First-principles data

According to DFT (PBEsol), SrO2 (Immm) (-2% uniaxial strain along [100]) has a lowest optical phonon at the zone centre (negative if imaginary) of 194.7 cm⁻¹.

At the PET-MAD-S 1.6+D3(BJ) (machine-learned potential) level, bismuth selenobromide (No. 11) shows a lowest optical phonon at the zone centre (negative if imaginary) of 30.71 cm⁻¹.

At the PET-OMAD-S (machine-learned potential) level, Ga4AsPSb2 (No. 82) (+1.5% uniaxial deformation along [100]) shows a lowest optical phonon at the zone centre (negative if imaginary) of 66.06 cm⁻¹.

According to PET-OMAD-S (machine-learned potential), SnZr6Mg (No. 187) has a lowest optical phonon at the zone centre (negative if imaginary) of 84.62 cm⁻¹.

At the DFT (PBEsol) level, ScCaLiF6 (No. 174) shows a lowest optical phonon at the zone centre (negative if imaginary) of -133.2 cm⁻¹, a mean electronic relative permittivity of 2.640, a long-wavelength refractive index (mean over directions) of 1.625 and a birefringence (extraordinary less ordinary index) of 0.044.

According to DFT (r2SCAN), Au5Mn (No. 65) has a lowest optical phonon at the zone centre (negative if imaginary) of 55.90 cm⁻¹.

At the hybrid DFT (HSE06) level, NiMoSi2 (No. 129) shows a lowest optical phonon at the zone centre (negative if imaginary) of 147.8 cm⁻¹.

According to DFT (r2SCAN), BiNbZr (No. 139) has a lowest optical phonon at the zone centre (negative if imaginary) of 69.61 cm⁻¹.

According to DFT (PBEsol), RbZn4P2Bi (No. 166) has a lowest optical phonon at the zone centre (negative if imaginary) of 25.06 cm⁻¹.

At the PET-OMAD-S (machine-learned potential) level, AuNb7 (No. 123) shows a lowest optical phonon at the zone centre (negative if imaginary) of 97.71 cm⁻¹.

According to DFT (PBEsol), Ag2AsS3 (No. 44) has a lowest optical phonon at the zone centre (negative if imaginary) of 38.53 cm⁻¹.

At the DFT (r2SCAN) level, InAu3 (No. 221) shows a lowest optical phonon at the zone centre (negative if imaginary) of 44.39 cm⁻¹.